Task: estimate the DFT (PBEsol) result for Au5Cu3 [I4mm] (at 4 GPa).
Answer: density of electronic states g(E) within roughly 0.2 eV on either side of the Fermi level 0.273 states/eV per atom

Q: What does rMS-RPBEl give for orthorhombic InGe2Te3 [Immm] (+1.5% isotropic strain within the (001) plane)?
A: The density of electronic states g(E) within roughly 0.2 eV on either side of the Fermi level is 0.381 states/eV per atom.

Task: estimate the r2SCAN+D3(BJ)-ATM+SOC result for rhombohedral Hf5C4O [R-3m] (ε_[11-20] = -3%, uniaxial).
Answer: density of electronic states g(E) within roughly 0.2 eV on either side of the Fermi level 0.269 states/eV per atom

Task: estimate the DFT (PBEsol) result for orthorhombic ZrTa4Mo intermetallic [Amm2] ((010)-plane biaxial strain: +3%, cell clamped out of plane).
Answer: density of electronic states g(E) within roughly 0.2 eV on either side of the Fermi level 1.356 states/eV per atom, energy difference ΔE with respect to the unstrained lattice 37.33 meV/atom and average in-plane stress (tensile positive) 10.54 GPa

Task: estimate the revTPSS result for tetragonal gold tin antimonide Au2SnSb [P4/mmm] (ε_[110] = -1.6%, uniaxial).
Answer: density of electronic states g(E) within roughly 0.2 eV on either side of the Fermi level 0.434 states/eV per atom, Fermi velocity averaged over the Fermi surface 11.64 10⁵ m/s, energy difference ΔE with respect to the unstrained lattice 3.551 meV/atom and uniaxial stress σ (positive in tension) -3.120 GPa

Q: What does DFT (LDA) give for cubic TaIr intermetallic [Pm-3m]?
A: The density of electronic states g(E) within roughly 0.2 eV on either side of the Fermi level is 1.316 states/eV per atom and the Fermi velocity averaged over the Fermi surface is 4.915 10⁵ m/s.

Q: What does N12 give for Ti2SnN [P63/mmc] (+2% biaxial strain in the (0001) plane)?
A: The density of electronic states g(E) within roughly 0.2 eV on either side of the Fermi level is 0.701 states/eV per atom, the energy difference ΔE with respect to the unstrained lattice is 9.418 meV/atom and the average in-plane stress (tensile positive) is 5.723 GPa.

Q: What does hybrid DFT (HSE06) give for In3Cu2Co2Sb3 [P3m1]?
A: The density of electronic states g(E) within roughly 0.2 eV on either side of the Fermi level is 0.341 states/eV per atom.

Q: What does DFT (PBEsol) give for monoclinic titanium cadmium chloride Ti2CdCl4 [C2/m] (constrained to the Ti2CdBr4 lattice)?
A: The density of electronic states g(E) within roughly 0.2 eV on either side of the Fermi level is 0.396 states/eV per atom, the shear modulus (VRH average) is 7.91 GPa, the aggregate Young's modulus Y (VRH) is 17.02 GPa, the ν_VRH is 0.075, the longitudinal sound velocity vl (polycrystalline) is 2.390 km s⁻¹ and the shear sound speed (polycrystalline) is 1.620 km s⁻¹.

Task: estimate the DFT (r2SCAN) result for monoclinic lithium nickel hydride Li3NiH6 [C2/m].
Answer: density of electronic states g(E) within roughly 0.2 eV on either side of the Fermi level 0.170 states/eV per atom

Q: What does r2SCAN+SOC give for tetragonal Co2NiGa intermetallic [P4/mmm]?
A: The density of electronic states g(E) within roughly 0.2 eV on either side of the Fermi level is 0.733 states/eV per atom, the maximum local spin moment is 1.717 μB and the magnitude of the largest atomic orbital magnetic moment is 0.069 μB.

Q: What does rSCAN give for CaYB2S6 [R-3] (remark: doubtful: the average over energy may be far from the value at the Fermi level itself, and can even change the other way)?
A: The density of electronic states g(E) within roughly 0.2 eV on either side of the Fermi level is 0.703 states/eV per atom.

Q: What does DFT (PBEsol) give for trigonal CoCu intermetallic [P-3m1] (under 5 GPa)?
A: The density of electronic states g(E) within roughly 0.2 eV on either side of the Fermi level is 0.741 states/eV per atom, the spin polarization near EF is -56.13 %, the maximum local spin moment is 1.611 μB, the MAE (positive for easy axis) is 0.026 meV/atom, the MAE density (easy axis if positive) is 0.394 MJ/m³ and the orbital contribution to the magnetic moment of the most magnetic element is 0.069 μB.

Q: What does r2SCAN+rVV10 give for tetragonal CsMnOSe [P4/nmm] (constrained to the TlMnOSe lattice)?
A: The density of electronic states g(E) within roughly 0.2 eV on either side of the Fermi level is 0.656 states/eV per atom, the spin polarization near EF is 99.09 % and the maximum local spin moment is 3.989 μB.

Q: What does DFT (LDA) give for tetragonal Ti3TaRu3Co intermetallic [P4mm]?
A: The density of electronic states g(E) within roughly 0.2 eV on either side of the Fermi level is 0.708 states/eV per atom and the maximum local spin moment is 0.000 μB.

Task: estimate the DFT (PBEsol) result for tetragonal Ba2Pt3CuSn4 intermetallic [P-4m2] (under 1.5 GPa).
Answer: density of electronic states g(E) within roughly 0.2 eV on either side of the Fermi level 0.500 states/eV per atom

Q: What does DFT (LDA) give for PtNi6Ge [P-6m2] (no spin)?
A: The density of electronic states g(E) within roughly 0.2 eV on either side of the Fermi level is 1.808 states/eV per atom.

Task: estimate the DFT (PBEsol) result for rhombohedral Ni2AuSn4 intermetallic [R-3m] (+1.2% isotropic strain within the (11-20) plane).
Answer: density of electronic states g(E) within roughly 0.2 eV on either side of the Fermi level 0.384 states/eV per atom, energy difference ΔE with respect to the unstrained lattice 2.859 meV/atom and average in-plane stress (tensile positive) 1.908 GPa

Task: estimate the DFT (PBEsol) result for tetragonal FeCu intermetallic [P4/mmm].
Answer: density of electronic states g(E) within roughly 0.2 eV on either side of the Fermi level 1.012 states/eV per atom, Fermi velocity averaged over the Fermi surface 3.460 10⁵ m/s, spin polarization near EF -58.01 %, shear modulus (VRH average) 62.05 GPa, aggregate Young's modulus Y (VRH) 166.0 GPa and single-crystal elastic constant C11 285.5 GPa

Task: estimate the vdW-DF-cx result for hexagonal Ti4AuAsC2 [P-6m2] (constrained to the Ti4AuAsN2 lattice).
Answer: density of electronic states g(E) within roughly 0.2 eV on either side of the Fermi level 0.711 states/eV per atom

Q: What does vdW-DF-cx give for orthorhombic CaIrPb2 intermetallic [Cmcm] ((001)-plane biaxial strain: +2%, cell clamped out of plane)?
A: The density of electronic states g(E) within roughly 0.2 eV on either side of the Fermi level is 0.538 states/eV per atom.

Task: estimate the DFT (r2SCAN) result for tetragonal barium chromium sulfide BaCrS2 [P4/nmm] (-1.5% isotropic strain within the (001) plane).
Answer: density of electronic states g(E) within roughly 0.2 eV on either side of the Fermi level 0.104 states/eV per atom, spin polarization near EF 100 % and maximum local spin moment 3.292 μB

Q: What does rev-vdW-DF2 give for tetragonal platinum lead phosphide Pt5PbP [P4/mmm] (+2.4% isotropic strain within the (110) plane)?
A: The density of electronic states g(E) within roughly 0.2 eV on either side of the Fermi level is 0.373 states/eV per atom.

Task: estimate the AM05 result for tetragonal Mn2Fe3Pt2Ni3 intermetallic [P4/mmm] (remark: doubtful).
Answer: density of electronic states g(E) within roughly 0.2 eV on either side of the Fermi level 0.858 states/eV per atom, spin polarization near EF -5.30 % and maximum local spin moment 3.250 μB

Task: estimate the DFT (PBEsol) result for hexagonal tungsten nitride W3N [P6_322].
Answer: density of electronic states g(E) within roughly 0.2 eV on either side of the Fermi level 0.528 states/eV per atom

Task: estimate the rev-vdW-DF2 result for trigonal Sn2ZrS4Te2 [P-3m1] (ε_[11-20] = -0.75%, uniaxial).
Answer: density of electronic states g(E) within roughly 0.2 eV on either side of the Fermi level 0.398 states/eV per atom, energy difference ΔE with respect to the unstrained lattice 0.400 meV/atom and uniaxial stress σ (positive in tension) -0.508 GPa

Task: estimate the vdW-DF2 result for Pd3Au2Ga2 [C2/m] (-2% uniaxial strain along [001]) (remark: doubtful: the cells may differ in a second way, such as a distortion that only some of them made, so their differences needn't come from the stated change).
Answer: density of electronic states g(E) within roughly 0.2 eV on either side of the Fermi level 0.345 states/eV per atom

Task: estimate the BLYP result for inverse Heusler Ti2FeGa.
Answer: density of electronic states g(E) within roughly 0.2 eV on either side of the Fermi level 1.617 states/eV per atom and Fermi velocity averaged over the Fermi surface 1.551 10⁵ m/s

Q: What does HISS give for trigonal lithium hafnium chloride LiHf2Cl6 [P-31m] (under 1.5 GPa)?
A: The density of electronic states g(E) within roughly 0.2 eV on either side of the Fermi level is 0.529 states/eV per atom.

Q: What does MS0 give for orthorhombic In4AlN3Sb2 [Imm2]?
A: The density of electronic states g(E) within roughly 0.2 eV on either side of the Fermi level is 0.173 states/eV per atom.

Q: What does DFT (PBEsol) give for a nanosheet of TaMoS2Se2 (uniaxially strained by +1% along a shortest lattice vector)?
A: The density of electronic states g(E) within roughly 0.2 eV on either side of the Fermi level is 0.548 states/eV per atom, the energy difference ΔE with respect to the unstrained lattice is 1.056 meV/atom and the in-plane uniaxial stress (+ tensile, − compressive) is 1.100 N/m.

Q: What does hybrid DFT (HSE06) give for tetragonal Y4Zn4AlPb intermetallic [P4/m] (-0.8% isotropic strain within the (100) plane)?
A: The density of electronic states g(E) within roughly 0.2 eV on either side of the Fermi level is 0.396 states/eV per atom, the energy difference ΔE with respect to the unstrained lattice is 1.393 meV/atom and the average in-plane stress (tensile positive) is -1.188 GPa.